DFT results

Within PBEsol on HSE06 geometries, silicon-site mercury (Hg<sub>Si</sub>) in 4H-SiC (4H polytype, charge state 0, S = 1, hexagonal Si site, approximately Cs symmetry) is found to have a total carbon spin population of 1.62 electrons, a total mercury spin population of 0.20 electrons and a total silicon spin population of 0.17 electrons. A substitutional zirconium atom (Zr<sub>C</sub>) in C [Fd-3m, cubic] (spin-1/2 center with charge +1, near-Cs symmetry) was studied in r2SCAN on HSE06 geometries, where its total carbon spin population equals 0.84 electrons and its total zirconium spin population equals 0.15 electrons. Within HSE06, the complex formed by oxygen-site carbon and hafnium-site zirconium (C<sub>O</sub>–Zr<sub>Hf</sub>) in monoclinic HfO<sub>2</sub> (defect charge -1, S = 1/2, O position (4 × Hf, d<sub>avg</sub> = 2.20 Å), ~C1 point symmetry) (remark: this charge is never the stable one) is found to have a total carbon spin population of 0.70 electrons, a total hafnium spin population of 0.09 electrons, a total oxygen spin population of 0.18 electrons and a total zirconium spin population of 0.03 electrons. Within r2SCAN on HSE06 geometries, the complex formed by oxygen-site carbon and zirconium-site silicon (C<sub>O</sub>–Si<sub>Zr</sub>) in monoclinic ZrO<sub>2</sub> [P2<sub>1</sub>/c, monoclinic] (defect charge +1, S = 1/2, O position (4 × Zr, d<sub>avg</sub> = 2.21 Å), ~C1 point symmetry) (remark: this charge is never the stable one) is found to have a total carbon spin population of 0.72 electrons, a total oxygen spin population of 0.22 electrons, a total silicon spin population of 0.02 electrons and a total zirconium spin population of 0.04 electrons.